DFT results

Crystal  Symmetry  System  Functional  Remark  Result
β-Ga2O3  C2/m  Be on Ga's site next to Ca on Ga's site, charge -1, spin 1/2, on the Ga site with 4 O at a mean 1.84 Å and the Ga site with 6 O at a mean 2.00 Å, about C1 symmetry, nucleus: O with 1 Be at 1.73 Å, 1 Ga at 2.06 Å and 1 Ca at 2.33 Å, with the most spin  DD-PBE0 on HSE06 geometries  -  isotropic ¹⁷O hyperfine coupling a -48.6 MHz; axial ¹⁷O hyperfine coupling b (A∥ = a + 2b) -128 MHz; quadrupole coupling eQVzz/h of ¹⁷O -14.6 MHz; net spin on the atom (in its Voronoi cell) 0.864 electrons
monoclinic HfO2  P21/c  Sn on Hf's site next to Ti on Hf's site, charge -1, spin 1/2, about C1 symmetry, nucleus: O with 3 Hf at 2.11 to 2.22 Å and 1 Ti at 2.19 Å, 2.19 Å from the atom with the most spin  DD-PBE0 on HSE06 geometries  -  isotropic ¹⁷O hyperfine coupling a 1.34 MHz; axial ¹⁷O hyperfine coupling b (A∥ = a + 2b) -1.76 MHz; net spin on the atom (in its Voronoi cell) 0.013 electrons
quartz-type GeO2  -  Hf–N complex (HfGe–NO), charge +1, spin 1, about C1 symmetry, nucleus: O with 2 Ge at 1.73 to 1.74 Å, 2.7 Å from the atom with the most spin  HSE  -  isotropic ¹⁷O hyperfine coupling a -9.01 MHz; axial ¹⁷O hyperfine coupling b (A∥ = a + 2b) -1.99 MHz; quadrupole coupling eQVzz/h of ¹⁷O -7.59 MHz; field-gradient asymmetry η 0.53; net spin on the atom (in its Voronoi cell) 0.025 electrons; net s spin on the atom (in its PAW sphere) 0.002 electrons
rutile (TiO2)  -  Os substitutional on Ti (OsTi), charge +3, spin 1/2, about D2h symmetry, nucleus: O with 3 Ti at 1.85 to 2.00 Å, 4.61 Å from the atom with the most spin, mean of 4 alike  DD-PBE0 on HSE06 geometries  -  isotropic ¹⁷O hyperfine coupling a -1.13 MHz; axial ¹⁷O hyperfine coupling b (A∥ = a + 2b) -0.58 MHz; quadrupole coupling eQVzz/h of ¹⁷O 1.47 MHz; net spin on the atom (in its Voronoi cell) 0.003 electrons
bixbyite Y2O3  -  N–vacancy complex (NO–VO), charge 0, spin 1/2, about C1 symmetry, nucleus: O with 4 Y at 2.23 to 2.30 Å, 2.23 Å from the atom with the most spin  r2SCAN on HSE06 geometries  in a test radical the isotropic part was over 25% off the all-electron value  isotropic ¹⁷O hyperfine coupling a -8.60 MHz; axial ¹⁷O hyperfine coupling b (A∥ = a + 2b) -1.72 MHz
HfZrO4 (hafnium zirconium oxide)  No. 7  F–Mg complex (FO–MgHf), polar orthorhombic phase, Hf and Zr in alternate (001) planes, charge 0, spin 1/2, on the O site with 1 Hf and 2 Zr at a mean 2.11 Å, about C1 symmetry, nucleus: O with 2 Hf at 2.02 to 2.21 Å and 1 Zr at 2.17 Å, 2.6 Å from the atom with the most spin  DD-PBE0 on HSE06 geometries  this charge is never the stable one  isotropic ¹⁷O hyperfine coupling a -13.1 MHz; axial ¹⁷O hyperfine coupling b (A∥ = a + 2b) -13.2 MHz; quadrupole coupling eQVzz/h of ¹⁷O 1.77 MHz; net spin on the atom (in its Voronoi cell) 0.076 electrons
alpha-Al2O3  -  Cl–Ga complex (ClO–GaAl), charge 0, spin 1/2, about C1 symmetry, nucleus: O with 3 Al at 1.81 to 1.93 Å, 2.42 Å from the atom with the most spin  HSE  this charge is never the stable one  isotropic ¹⁷O hyperfine coupling a -33.8 MHz; axial ¹⁷O hyperfine coupling b (A∥ = a + 2b) -4.80 MHz; quadrupole coupling eQVzz/h of ¹⁷O 2.30 MHz; field-gradient asymmetry η 0.82; net spin on the atom (in its Voronoi cell) 0.036 electrons; net s spin on the atom (in its PAW sphere) 0.004 electrons
tetragonal HfSiO4  No. 141  P–vacancy complex (PSi–VSi), charge 0, spin 1/2, about C1 symmetry, nucleus: O with 1 O at 1.31 Å, part of the defect and with the most spin  DD-PBE0 on HSE06 geometries  -  isotropic ¹⁷O hyperfine coupling a -61.6 MHz; axial ¹⁷O hyperfine coupling b (A∥ = a + 2b) -118 MHz; quadrupole coupling eQVzz/h of ¹⁷O 19.2 MHz; net spin on the atom (in its Voronoi cell) 0.682 electrons
tetragonal SrTiO3  I4/mcm  Cr on Ti's site, charge -1, spin 3/2, about C1 symmetry, nucleus: O with 2 Ti at 1.89 to 2.03 Å and 3 Sr at 2.71 to 2.78 Å, 4.31 Å from the atom with the most spin, mean of 2 alike  PBEsol on HSE06 geometries  some of the distortion may be the host's own; its structure isn't quite that of the measured centre  isotropic ¹⁷O hyperfine coupling a 0.02 MHz; axial ¹⁷O hyperfine coupling b (A∥ = a + 2b) -0.29 MHz; quadrupole coupling eQVzz/h of ¹⁷O -0.56 MHz; net spin on the atom (in its Voronoi cell) 0.004 electrons
m-ZrO2  -  Si–H complex (Si_Zr–H_i), charge 0, spin 1/2, about C1 symmetry, nucleus: O with 1 Si at 1.64 Å and 2 Zr at 2.16 to 2.17 Å, 1.64 Å from the atom with the most spin  HSE  this charge is never the stable one  isotropic ¹⁷O hyperfine coupling a -14.0 MHz; axial ¹⁷O hyperfine coupling b (A∥ = a + 2b) -6.24 MHz; quadrupole coupling eQVzz/h of ¹⁷O 2.47 MHz; field-gradient asymmetry η 0.81; net spin on the atom (in its Voronoi cell) 0.033 electrons; net s spin on the atom (in its PAW sphere) 0.002 electrons
B1 MgO  -  F–Ga complex (FO–GaMg), charge +1, spin 1/2, about C4v symmetry, nucleus: O with 1 Ga at 1.94 Å and 5 Mg at 2.15 Å, 1.94 Å from the atom with the most spin  PBEsol on HSE06 geometries  this charge is never the stable one  isotropic ¹⁷O hyperfine coupling a -35.6 MHz; axial ¹⁷O hyperfine coupling b (A∥ = a + 2b) -3.79 MHz; quadrupole coupling eQVzz/h of ¹⁷O -2.53 MHz; net spin on the atom (in its Voronoi cell) 0.025 electrons
zircon (ZrSiO4)  -  La–N complex (LaZr–NO), charge +1, spin 1/2, about C1 symmetry, nucleus: O with 1 Si at 1.61 Å, 1 Zr at 2.17 Å and 1 La at 2.29 Å, 4.84 Å from the atom with the most spin  HSE  a lower, rearranged state exists  isotropic ¹⁷O hyperfine coupling a -3.93 MHz; axial ¹⁷O hyperfine coupling b (A∥ = a + 2b) -1.01 MHz; quadrupole coupling eQVzz/h of ¹⁷O -2.84 MHz; field-gradient asymmetry η 0.41; net spin on the atom (in its Voronoi cell) 0.005 electrons; net s spin on the atom (in its PAW sphere) 0.001 electrons